Computed values

Sr2MoOS3 in P-1 was studied in r2SCAN (remark: the magnetic order is undecided), where its net spin moment equals 0.04 μB/atom.
nickel molybdenum nitride (Ni4Mo11N16) in P3m1 was studied in r2SCAN, where its G equals 168 GPa and its Young modulus equals 424 GPa.
Experimentally, MnO (rock salt, Fm-3m) has a bulk modulus of 149.22 GPa (280 K, isothermal, pulse ultrasonics). Within r2SCAN+U, NiAs-type MnO is found to have a bulk modulus of 156 GPa.
Within r2SCAN+rVV10, intermetallic Mn2Pd in Cmcm is found to have a maximum atomic magnetic moment μ_max of 3.94 Bohr magnetons, a magnetization of 0.00 T, an abs(P(EF)) of 0.00 % and a ferromagnetic stabilization energy relative to the lowest competing magnetic order of -246.9 meV per magnetic atom.
Within r2SCAN, zinc platinum oxide (Zn3PtO5) in C2/m is found to have a V/N of 10.9 A^3/atom.
A (0001)-oriented surface of magnesium niobium oxide (Mg9Nb7O24) in R3 was studied in r2SCAN, where its γ_surf equals 1.13 J/m^2.
Within r2SCAN, YFeInGaN4 in R3m is found to have a ΔEf of -0.55 eV/atom.
Within r2SCAN with spin-orbit coupling in second variation, Mn11Pb2As6 in P-3m1 is found to have a r2SCAN m_orb at the site with the largest local moment of 0.009 Bohr magnetons.
In experiments on SrO (Fm-3m), the density is 4.9 g/cm³ and the cohesive energy is 239.8 kcal/mol (atomization energy per formula unit). SrO in P4/nmm was studied in r2SCAN, where its mass per unit volume equals 5.16 g/cm³, its signed distance to the hull of all other phases (positive above) equals 286 meV atom⁻¹ and its cohesive energy equals 5.01 eV/atom.
Within r2SCAN, titanium nitride (Ti3N) in P6_322 is found to have a mass per unit volume of 4.75 g/cm³, a cohesive energy of 5.79 eV/atom and a total DOS at the Fermi energy of 0.347 per eV per atom.
Within r2SCAN+rVV10, RhZrSbSe5 in C2/m is found to have a net spin moment of 0.00 μB/atom.
nickel tin telluride (NiSn2Te3) in Cm was studied in r2SCAN+rVV10, where its ΔEf equals -0.24 eV/atom.
The (100) surface of Au2Ga3Al in Pn-3m was studied in r2SCAN, where its γ_surf equals 1.00 J/m^2.
Within r2SCAN, lithium oxide (Li4O3) in R3m is found to have a ΔEf of -1.70 eV/atom.
Heusler ScCo2Sn (double counting: fixed, bands: pbesol, kelvin: 600) was studied in PBEsol+DMFT at 600 K with a fixed double counting, paramagnetic, where its DMFT spectral gap in the paramagnetic state equals 0.0 eV, its mass enhancement m*/m from DFT+DMFT equals 2.13, its electronic specific heat coefficient γ per formula unit from dynamical mean-field theory equals 39.5 mJ/(mol K²), its maximum persistent local magnetic moment along one axis in the paramagnetic state (DMFT) equals 0.52 Bohr magnetons and its largest DMFT instantaneous on-site magnetic moment (z component) equals 1.44 Bohr magnetons.
calcium lanthanum nitride (Ca3La2N4) in Cm was studied in r2SCAN, where its ΔEf equals -1.15 eV/atom.
cobalt silicide (Co3Si5) in C2/m was studied in r2SCAN+DMFT at 600 K with a fixed double counting, where its magnetic-ion contribution to the states at the poorer edge of the DMFT gap (0 if there is no gap or a wide band sets it) equals 0.00 %.
Within r2SCAN+U+rVV10, cobalt tin tungsten oxide (CoSnWO6) in P4_2nm is found to have a ΔEf of -1.91 eV/atom.
RuIrTeO6 in P4_2nm was studied in r2SCAN+rVV10, where its net spin moment equals 0.00 μB/atom.
Within r2SCAN+rVV10, HfRu2Te6 in Pnma is found to have a mass per unit volume of 8.59 g/cm³, a signed distance to the hull of all other phases (positive above) of 119 meV atom⁻¹, a cohesive energy of 4.38 eV/atom and a total DOS at the Fermi energy of 0.19 per eV per atom.
BaSr2Tc2O7 in I4/mmm was studied in r2SCAN, where its net spin moment equals 0.00 μB/atom.
CaLaMgTaO6 in P2_1 was studied in r2SCAN+U, where its calculated VBM–CBM gap equals 4.82 eV.
Within r2SCAN, CoRhIr2 in P4mm is found to have a ΔEf of 0.03 eV/atom.
sodium cobalt tantalum oxide (NaCoTaO4) in C2/m was studied in r2SCAN+U, where its V/N equals 11.9 A^3/atom.
Within r2SCAN, copper titanium oxide (Cu2TiO4) in C2/c is found to have a mass per unit volume of 5.29 g/cm³, a signed distance to the hull of all other phases (positive above) of 197 meV atom⁻¹ and a cohesive energy of 5.07 eV/atom.
Within rev-vdW-DF2, Sb2Po2Se in R-3m is found to have a net spin moment of 0.00 μB/atom.
Within GW (G₀W₀@r2SCAN), Na15Zr8ClO24 in Cm (start: r²SCAN) is found to have a calculated VBM–CBM gap of 5.87 eV.
intermetallic ScHg2Sn(001) surface in I4/mmm was studied in r2SCAN+rVV10, where its γ_surf equals 0.80 J/m^2.
Within r2SCAN, a (131)-oriented surface of lanthanum thorium manganese carbide (LaTh2Mn3C6) in Amm2 is found to have a γ_surf of 1.46 J/m^2.
La3AgO5 in P21/m was studied in r2SCAN, where its net spin moment equals 0.00 μB/atom.
Zn3Ge3N4 in Pc was studied in r2SCAN, where its net spin moment equals 0.00 μB/atom.
AlWO5 in P-1 was studied in r2SCAN+rVV10, where its ΔEf equals -2.47 eV/atom.